formula	space group	system	functional	remark	result
AgCu6In	P-6m2, #187	-	LDA	-	density of states within about 0.2 eV of the Fermi level 0.230 states/eV per atom
AgZn2	P-3m1, #164	-	AM05	-	density of states within about 0.2 eV of the Fermi level 0.238 states/eV per atom; mean Fermi velocity 12.40 10⁵ m/s; elastic constant C12 91.09 GPa; elastic constant C13 71.10 GPa
NbCuZn	Cmcm, #63	same cell size and shape as NbIrZn	r²SCAN	-	density of states within about 0.2 eV of the Fermi level 0.730 states/eV per atom
Y2ZrScP2	Immm	+0.8% biaxial strain in the (001) plane	WC	-	density of states within about 0.2 eV of the Fermi level 1.143 states/eV per atom; energy relative to the unstrained cell 1.951 meV/atom; mean in-plane stress, positive in tension 1.487 GPa
RuPdGe2	P4/mmm, #123	-	r²SCAN	-	density of states within about 0.2 eV of the Fermi level 0.433 states/eV per atom; mean Fermi velocity 5.488 10⁵ m/s; Drude plasma energy (mean over directions) 5.518 eV; Drude plasma energy (in the basal plane) 5.450 eV; Drude plasma energy (along c) 5.652 eV; resistivity times mean free path, ρλ (mean over directions) 11.71 10⁻¹⁶ Ω m²
PdAuAgIn	Pmmm	-	r²SCAN	-	density of states within about 0.2 eV of the Fermi level 0.374 states/eV per atom; mean Fermi velocity 8.373 10⁵ m/s; Drude plasma energy (mean over directions) 7.048 eV; resistivity times mean free path, ρλ (mean over directions) 9.744 10⁻¹⁶ Ω m²
ReRh2	Cmcm, #63	biaxially strained by +2% in the (010) plane	LDA	-	density of states within about 0.2 eV of the Fermi level 0.664 states/eV per atom; energy relative to the unstrained cell 22.61 meV/atom; mean in-plane stress, positive in tension 13.07 GPa
Au3In	I4/mmm, #139	-	GGA-PBEsol	-	density of states within about 0.2 eV of the Fermi level 0.306 states/eV per atom
InGa	P4/mmm, #123	same cell size and shape as InSn	AM05	-	density of states within about 0.2 eV of the Fermi level 0.488 states/eV per atom
TaVPd2	P4mm, #99	-	r²SCAN	-	density of states within about 0.2 eV of the Fermi level 0.831 states/eV per atom; mean Fermi velocity 3.006 10⁵ m/s
HfWSSe3	P3m1	-	GGA-PBEsol	-	density of states within about 0.2 eV of the Fermi level 0.218 states/eV per atom
WGe2	I4/mmm	+1.5% uniaxial strain along [100], other dimensions held	r²SCAN	-	density of states within about 0.2 eV of the Fermi level 0.208 states/eV per atom; mean Fermi velocity 4.546 10⁵ m/s; energy relative to the unstrained cell 3.576 meV/atom; uniaxial stress, positive in tension 5.034 GPa
BaAsF	Cmcm, #63	-	r²SCAN	doubtful	density of states within about 0.2 eV of the Fermi level 0.161 states/eV per atom
Co3In2B2	Cmmm	-	HSEsol	-	density of states within about 0.2 eV of the Fermi level 0.102 states/eV per atom; spin polarisation near the Fermi level 13.53 %; largest spin moment on one atom 1.361 μB
Ti3Ga	Pm-3n	-	AM05	-	density of states within about 0.2 eV of the Fermi level 1.211 states/eV per atom
TiNi5	Cmmm, #65	-3% axial strain along [001] at fixed cross-section	SOGGA	-	density of states within about 0.2 eV of the Fermi level 1.000 states/eV per atom; energy relative to the unstrained cell 10.24 meV/atom; uniaxial stress, positive in tension -9.806 GPa